Computed values

Compound & Case & Theory & Remark & Result \\
\hline
freestanding (100)-oriented film of SnO$_{2}$ in the α-PbO$_{2}$ structure (Pbcn, 2 cation layers thick) & pristine surface, indexed using lattice parameters 4.7, 5.7 and 5.2 Å & r²SCAN+rVV10 & not checked against measurements & mean bond length of surface oxygen with 2 cation neighbours 1.96 Å; average net atomic charge (Bader) of surface oxygen with 2 cation neighbors -1.15 e; mean bond length of surface oxygen with 3 cation neighbours 2.07 Å; average net atomic charge (Bader) of surface oxygen with 3 cation neighbors -1.29 e \\
freestanding Hf$_{0.5}$Zr$_{0.5}$O$_{2}$ membrane with (101) faces and 8 cation layers, derived from the polar oIII polymorph (Pca2_1) & polar axis c, Hf and Zr in alternating planes, +1.5% biaxial strain, 1 × (OH⁻ on the positive face and H⁺ on the negative face) per 38 Å² cell & r²SCAN+rVV10 & not checked against measurements & mean bond length of oxygen with 2 cation neighbours on the positively polarised face 1.98 Å; average q$_{Bader}$ of O bound to 2 cations (P+ face) -1.23 e; mean bond length of oxygen with 3 cation neighbours on the positively polarised face 2.12 Å; average q$_{Bader}$ of O bound to 3 cations (P+ face) -1.30 e; average length of the bond from OH to its 1 coordinating metal ion at the positive polar termination 1.94 Å; mean q$_{Bader}$ of OH bound to 1 cation (P+ surface) -0.63 e \\
freestanding ZrO$_{2}$ membrane with (011) faces and 8 cation layers, derived from the polar oIII polymorph (Pca2_1) & unpassivated film, in-plane lattice biaxially strained by -3%, c is the polar axis & r²SCAN+rVV10 & not checked against measurements; it may have no barrier to the lower form; only metastable & mean bond length of oxygen with 2 cation neighbours on the positively polarised face 2.01 Å; average q$_{Bader}$ of O bound to 2 cations (P+ face) -1.29 e; mean bond length of oxygen with 3 cation neighbours on the positively polarised face 2.17 Å; average q$_{Bader}$ of O bound to 3 cations (P+ face) -1.34 e \\